Within r²SCAN, diffusion of interstitial W in rutile SnO2 (q=+6) (remark: r2SCAN's barrier changed by -0.32 eV from the smaller supercell to the larger, so it may not be converged in the cell's size; In r2SCAN another form that isn't compact lies up to 0.2 eV below the one that the barrier counts from; The lowest form's or the saddle's largest moves, in the smaller cell and then in HSE06, add up to over 0.8 Å, so HSE06's value is less sure) is found to have a migration barrier (within the (0 0 1) plane) of 1.44 eV and a upper bound on the migration barrier (in all three dimensions) of 2.14 eV.

The (Sr_Hf + V_O) complex in monoclinic HfO2 was studied in r²SCAN (remark: the host may rearrange around Sr_Hf–v_O(+2); a lower state of Sr_Hf–v_O(+2) may be missing), where its transition level above valence band (+2/0) equals -0.03 eV.

Within r²SCAN, the (10-10) surface of BeO (P63/m) (ending in BeO over Be) is found to have a filled surface states above valence top of 0.29 eV, an empty surface states below conduction bottom of 0.50 eV and a tensile surface stress averaged over directions of 0.5 N/m.

La on Ba's site in BaZrN2 (P4/nmm) was studied in r2SCAN with HSE06 band edges, where its transition level below conduction band (+1/0) equals 0.00 eV.

Within r2SCAN with HSE06 band edges, Mg_Tm in Tm3B5O12 (Pmna) (on the 8i (0.14, -0.0, 0.31) site) (remark: further charges may be stable; 4f levels left out) is found to have a transition level above valence band (0/-1) of 1.43 eV and a transition level below conduction band (0/-1) of 5.74 eV.

Within DD-RSH-CAM, V_P in KSi2P3 (C2/c) (8f (0.15, 0.32, 0.82)) is found to have a transition level above valence band (+1/0) of 0.84 eV, a transition level below conduction band (+1/0) of 1.06 eV, a transition level above valence band (0/-1) of 1.28 eV and a transition level below conduction band (0/-1) of 0.62 eV.

Within r2SCAN+U, neutral V_O in Mo7La7O30 (R-3) (Wyckoff site 18f, x = 0.1, y = 0.24, z = 0.64, O-rich chemical potential) is found to have a change of net moment of 2 μB.

Within r2SCAN with HSE06 band edges, N_O in minrecordite CaZnC2O6 (in the growth limit that most favours this defect) (remark: further charges may be stable) is found to have a formation energy with Fermi level in mid gap of 2.73 eV.

The (112) surface of Ti2OF5 (I4/mmm) (ending in half a plane of Ti2F2 over OF3) was studied in r²SCAN, where its outer atoms move out from slab middle (Ti) equals -0.90 Å and its outer atoms move out from slab middle (F) equals 0.76 Å.

Within r²SCAN, the (10-10) surface plane of Al5W (P6_322) (4 Al termination above WAl3 and, on the other side, WAl3 termination above WAl3) is found to have a mean surface energy of 1.82 J/m² and a mean tensile surface stress averaged over directions of 1.0 N/m.

K_Ba in double perovskite InBa2SbO6 (in the growth limit that most favours this defect) was studied in r2SCAN with HSE06 band edges (remark: further charges may be stable), where its formation energy with Fermi level at valence band top (charge +1) equals 2.04 eV, its formation energy with Fermi level at valence band top (charge 0) equals 1.66 eV and its formation energy with Fermi level at valence band top (charge -1) equals 2.24 eV.

Within r2SCAN with HSE06 band edges, N_O in Ta2BaO6 (P-31m) (remark: further charges may be stable) is found to have a zero phonon line (electron capture at charge 0) of 4.16 eV, a relaxation energy (electron capture at charge 0) of 1.68 eV, a mean phonon energy (electron capture at charge 0) of 49 meV, a lower bound on the Huang Rhys factor (electron capture at charge 0) of 34.0, a classical barrier to nonradiative capture (electron capture at charge 0) of 0.92 eV and an emission peak if radiative (electron capture at charge 0) of 2.49 eV.

The (10-10) surface plane of Sr3Se2S (P-3m1) (Se (out of SrSe) termination above Sr (out of SrSe) and SrS, from the bulk band edges) was studied in HSE06, where its electron affinity equals 3.86 eV.

Within r2SCAN with HSE06 band edges, F_O in Sn2TiO4 (P4_2/mbc) (8h position, fractional coordinates 0.1, 0.62, 0) is found to have a zero phonon line (hole capture at charge 0) of 1.40 eV, a relaxation energy (hole capture at charge 0) of 0.55 eV, a mean phonon energy (hole capture at charge 0) of 67 meV, a lower bound on the Huang Rhys factor (hole capture at charge 0) of 8.1, a classical barrier to nonradiative capture (hole capture at charge 0) of 0.33 eV and an emission peak if radiative (hole capture at charge 0) of 0.85 eV.

The (10-10) surface plane of Ta4CaO11 (P6_322) (2 O termination above 2 O and 2 Ta) was studied in r²SCAN, where its filled surface states above valence top equals 0.54 eV and its tensile surface stress averaged over directions equals 2.3 N/m.

Within DD-RSH-CAM, O vacancy in Dy2O3 (Ia-3) is found to have an emission width at 300 K (hole capture at charge +1) of 0.60 eV.